Simulation summary

Task: estimate the r2SCAN+rVV10 result for Ac2 Br1 Rh1 (R3̄m, No. 166).
Answer: real permittivity ε′ at 633 nm 3.9 and imaginary part of the dielectric constant at a wavelength of 633 nm 9.2

Q: What does DFT (r2SCAN) give for RhB (rhodium monoboride) (Pnma, No. 62)?
A: The Bader partial charge averaged over Rh sites is -0.05 e and the Bader partial charge averaged over B sites is 0.05 e.

Q: What does DFT (r2SCAN) give for Co5Si2B (I4/mcm)?
A: The density ρ is 7.56 g/cm^3.

Task: estimate the r2SCAN+rVV10 result for Cu2 K2 Np1 Te4 (C2/m, No. 12).
Answer: m_e* at 2° from a 1.3 m_0, conduction-band effective mass along b 6.2 m_0 and effective mass of electrons at an angle of 2° to the normal of the ab plane 25 m_0

Q: What does r2SCAN+rVV10 give for Ag1 Rb1 Se1 (P6̄m2, No. 187)?
A: The electron occupation of the 4p subshell per rubidium atom is 6.0, the centroid of the occupied Rb 4p PDOS (E_VBM = 0) is -11.47 eV, the electron occupation of the 4d subshell per silver atom is 9.8, the centroid of the occupied Ag 4d PDOS (E_VBM = 0) is -4.16 eV, the electron occupation of the 4p subshell per selenium atom is 5.1 and the centroid of the occupied Se 4p PDOS (E_VBM = 0) is -2.44 eV.

Task: estimate the r2SCAN+rVV10 result for Mn1 Te4 Ti1 (C2/m, No. 12).
Answer: magnetization 0.25 T and electron spin polarisation at ε_F 56 %

Task: estimate the DFT (r2SCAN) result for Ag2 Bi1 Ga1 S4 (Pmn2₁, No. 31).
Answer: E_hull 54 meV/atom, E_coh per atom 3.26 eV atom⁻¹, density ρ 5.38 g/cm^3 and formation energy per atom including spin-orbit coupling -0.387 eV atom⁻¹

Q: What does DFT (r2SCAN) give for MnRuAs6 (C2/m)?
A: The density of states at the Fermi level is 0.071 per eV per atom.